Crystal, Space group, System, Theory, Remark, Result
"substrate-free Hf0.5Zr0.5O2 film 6 cation layers thick, cut parallel to the (010) plane of the monoclinic P21/c crystal", -, "layered Hf/Zr ordering, 1 adsorbed NH3 per face, 27 Å² surface cell", LDA on r2SCAN+rVV10 geometries, not checked against measurements, "E_surf (mean of both faces, relative to the crystal and free NH3 at 0 K) 0.89 J/m2; total energy referenced to the bulk monoclinic (P21/c) crystal and isolated NH3 molecules at T = 0 K 245.1 meV per cation; average adsorption energy E_ads per NH3 molecule, referenced to the clean slab (negative if favourable) -1.261 eV"
zinc-blende AlAs, F-43m, "Ge on As's site, charge -1, no free-carrier scattering, 1e20 defects/cm³", PBEsol (partly with r2SCAN force constants) + T-matrix and Boltzmann transport, the same calculation in r2SCAN missed its lab check on dopants that give free carriers; the defect's scattering is probably a little low; the change in the bonds probably reaches beyond the atoms calculated, "avg. phonon-defect scattering rate (ΔIFC only, f = 0.5 THz) 0.0027 ns⁻¹; avg. phonon-defect scattering rate (ΔIFC only, f = 1 THz) 0.049 ns⁻¹; avg. phonon-defect scattering rate (ΔIFC only, f = 1.5 THz) 0.31 ns⁻¹; avg. phonon-defect scattering rate (ΔIFC only, f = 2 THz) 4.4 ns⁻¹; avg. phonon-defect scattering rate (ΔIFC only, f = 3 THz) 23 ns⁻¹; avg. phonon-defect scattering rate (ΔIFC only, f = 4 THz) 20 ns⁻¹"
TiN(100) (clean surface), -, "F atom (bonded to C, and to Ti of the surface; one of 2 alike) of intact adsorbed CF3COOH, adsorbate coverage of 0.86 per nm²", RPBE ΔSCF on r2SCAN+rVV10 geometries, "its lab check passed, but had no case like this; at best metastable, as a reacted form is lower", "EB(F 1s) (EF = 0, calibrated to one experimental line) 688.91 eV"
amorphous-phase SiO2, -, "one CH4 molecule, bottleneck of one cell, ring = 7 Si + 7 O, d(bottleneck center–nearest atom) = 2.26 Å in the unperturbed host, guest–host d_min = 2.13 Å for H···O", PBE0-D3(BJ) on r2SCAN+rVV10 geometries, not checked against measurements; a learned potential made the glass, "activation energy of permeability (peak of the lowest-barrier path across the glass, gas-phase reference) 1.45 eV; diffusion activation energy ED (maximum along the most favourable pathway through the glass, measured from the most stable site) 1.69 eV"